Simulation summary

formula	space group	case	theory	remark	result
TiO2(B)	-	ε_biax = +1.2% in the (010) plane	MACE-MPA-0 (machine-learned potential)	-	energy relative to the unstrained structure 2.720 meV atom⁻¹; average in-plane stress (σxx + σyy)/2 (tensile > 0) 2.894 GPa
LaLiSb2O7	I-4m2, no. 119	ε_biax = -1.5% in the (001) plane	LDA	-	energy relative to the unstrained structure 3.432 meV atom⁻¹; average in-plane stress (σxx + σyy)/2 (tensile > 0) -2.585 GPa
CdMgS2	P3m1, no. 156	-1% [11-20] uniaxial strain	PBEsol	-	energy relative to the unstrained structure 0.407 meV atom⁻¹; σ (uniaxial, tension positive) -0.498 GPa
MoAsF	R3m, no. 160	+1.5% [1-100] uniaxial strain	rVV10	-	energy relative to the unstrained structure 1.739 meV atom⁻¹; σ (uniaxial, tension positive) 2.301 GPa
Al2Se2ClBr	Pmm2	-1.2% biaxial strain in the (001) plane	PET-MAD-S 1.6+D3(BJ) (machine-learned potential)	-	energy relative to the unstrained structure 2.829 meV atom⁻¹; average in-plane stress (σxx + σyy)/2 (tensile > 0) -1.694 GPa
SnZrS2Se2	-	2D form, ε_biax = +1% in plane	PBEsol	-	energy relative to the unstrained structure 1.622 meV atom⁻¹; average in-plane stress (tensile positive) 0.687 N/m
SnGe3S2Se2	Pm, no. 6	ε_biax = +2.4% in the (001) plane	optB88-vdW	-	energy relative to the unstrained structure 6.670 meV atom⁻¹; average in-plane stress (σxx + σyy)/2 (tensile > 0) 1.684 GPa
Ru6MoW	P-6m2, no. 187	ε_biax = +1% in the (0001) plane	PET-OMat-S (machine-learned potential)	-	energy relative to the unstrained structure 4.731 meV atom⁻¹; average in-plane stress (σxx + σyy)/2 (tensile > 0) 5.207 GPa
GeSiO4	Cc, no. 9	ε_biax = -2.4% in the (001) plane	PBE	-	energy relative to the unstrained structure 4.643 meV atom⁻¹; average in-plane stress (σxx + σyy)/2 (tensile > 0) -1.676 GPa
BaAlSiH	P3m1	+0.5% biaxial strain in the (0001) plane	LDA	-	energy relative to the unstrained structure 0.471 meV atom⁻¹; average in-plane stress (σxx + σyy)/2 (tensile > 0) 0.748 GPa
alpha2-GaTi3	-	ε_biax = -0.75% in the (0001) plane	PET-OMat-S (machine-learned potential)	-	energy relative to the unstrained structure 1.477 meV atom⁻¹; average in-plane stress (σxx + σyy)/2 (tensile > 0) -1.986 GPa
SnCuLu	P63mc, no. 186	ε_biax = +1.6% in the (10-10) plane	PET-OMAD-S (machine-learned potential)	-	energy relative to the unstrained structure 4.250 meV atom⁻¹; average in-plane stress (σxx + σyy)/2 (tensile > 0) 2.077 GPa
B2AlP2As	P3m1, no. 156	+1.2% [0001] uniaxial strain	PBEsol	-	energy relative to the unstrained structure 1.855 meV atom⁻¹; σ (uniaxial, tension positive) 3.327 GPa
MoTe2	-	2D form, uniaxial strain of +2.4% parallel to the shortest primitive vector	Stillinger-Weber (force field)	-	energy relative to the unstrained structure 5.174 meV atom⁻¹; uniaxial stress as force per unit width (positive for tension) 1.855 N/m
GeSi7	R3, no. 146	ε_biax = -4.5% in the (0001) plane	PET-OMat-S (machine-learned potential)	-	energy relative to the unstrained structure 39.90 meV atom⁻¹; average in-plane stress (σxx + σyy)/2 (tensile > 0) -7.657 GPa
Ti2ZrBa3O9	Pmm2, no. 25	+1.12% [010]/[100] shear strain	PET-OMat-S (machine-learned potential)	doubtful: the cell may not be fully relaxed	energy relative to the unstrained structure 0.558 meV atom⁻¹; shear stress 1.135 GPa